Calculated properties

SevenNet-0 (machine-learned potential) run on TaYN2O (Pmc2_1) finished: volume = 13 Å³ per atom
r2SCAN+rVV10 run on HfCoNiIn (F-43m) finished: density of states within about 0.4 eV of the Fermi level = 0.291 states/eV per atom, spin polarisation near the Fermi level = 28.23 %, largest spin moment on one atom = 1.568 μB
LDA run on Al2La8Ge (C2/m), (001) surface, 20.1 Å film (remark: doubtful: it includes the strain energy of another functional's geometry) finished: surface energy = 1.0 J/m²
PBEsol run on CsSrBr3 (cesium strontium bromide) (R-3), (10-11) surface, 13.4 Å film finished: ionization potential = 6.0 eV
MACE-MPA-0+D3(BJ) (machine-learned potential) run on GeS2 (germanium(IV) sulfide) (P4_2/nmc), Bi substitutional on S, 1 in 16 finished: substitution energy = 0.9 eV
PBEsol+DMFT run on CuCrO2 (Cmcm), Pb substituting for Cu, 1 in 8 finished: largest lasting moment of a d shell in the paramagnet = 2.863 μB, largest instantaneous moment of a d shell = 3.019 μB
LAK run on ordered Ag2GeS2Te0.5Se0.5 (Cm) (remark: doubtful: it includes the strain energy of another functional's geometry) finished: energy of mixing from Ag2GeS2Se and Ag2GeS2Te in the Cmc21 structure = 3.200 meV/atom
r2SCAN run on AlRh2Mo (P4/mmm), neutral Mo vacancy, 32-atom cell finished: density of states within about 0.4 eV of the Fermi level = 0.491 states/eV per atom
PBEsol run on BiSc4Se3 (I4/mmm) finished: volume = 21 Å³ per atom
HSE06 run on Al4Ga2PdLa (P4/mmm), Au substitutional on Pd, 1 in 4 finished: density of states within about 0.4 eV of the Fermi level = 0.171 states/eV per atom
HSEsol run on Pu2C3-type gadolinium sesquicarbide finished: density of states within about 0.4 eV of the Fermi level = 0.285 states/eV per atom, spin polarisation near the Fermi level = -27.82 %, largest spin moment on one atom = 7.012 μB
r2SCAN+D3(BJ)-ATM run on In2BaTe4 (I422), neutral Te-on-In antisite defect, 28-atom cell, from the pure elements finished: formation energy = 2.8 eV
r2SCAN+rVV10 run on Ni9Pt2Co (P-3m1) finished: volume = 11 Å³ per atom
optB88-vdW run on Mo3NbS8, neutral Mo vacancy (site 3 of 3) in a sheet, 36-atom cell finished: work function = 6.0 eV
MS-PBEl run on Al2ZnY8 (C2/m) (remark: doubtful: it includes the strain energy of another functional's geometry) finished: formation energy = -0.2 eV per atom
HSE06 run on MnSb2S4 (P-1), Br substitutional on S (site 2 of 4), 1 in 16 (remark: not the ground state; doubtful: it includes the strain energy of another functional's geometry) finished: substitution energy = 0.8 eV
HSE06 run on PbFCl-type NdSF, (100) surface, 5.8 Å film finished: ionization potential = 5.8 eV
r2SCAN run on GaAuCa, (100)-oriented film, about 8 Å thick (on the ordered crystal's own axes), with Y for the outermost Ca finished: work function = 3.2 eV
PBEsol run on β-cristobalite SiO2 (I-42d), neutral O vacancy, 24-atom cell, O-rich (remark: doubtful) finished: formation energy = 5.0 eV
r2SCAN run on Zn2Cu2Mg3P4 (P-3m1), As substitutional on P (3-fold site), 1 in 12 finished: lattice constant a = 3.932 Å, lattice constant c = 13.42 Å, mean distance from the doped site to its 3 nearest neighbours = 2.358 Å, change in volume per atom = 0.424 %
r2SCAN run on ScNi2In (Fm-3m), Nb substituting for Sc, 25% Nb finished: lattice constant a = 6.207 Å, mean distance from the doped site to its 8 nearest neighbours = 2.599 Å, change in volume per atom = -0.668 %
N12 run on Sn3TaS4Se4 (Pm), 2D slab, 1 layer (remark: doubtful: it includes the strain energy of another functional's geometry) finished: formation energy = -0.5 eV per atom
HSEsol run on Sn2ZrSe6, neutral Se-on-Sn antisite defect in a sheet, 36-atom cell finished: theoretical widest gap near the Fermi level = 1.049 eV, theoretical gap between filled and empty levels = 1.049 eV
PBEsol run on Fe5Pt4Pd (P2/m), (110) surface, 9.2 Å film finished: mean distance to the nearest neighbour = 2.563 Å, distance between the film's outermost nuclei = 8.559 Å, shortest distance between two atoms = 2.479 Å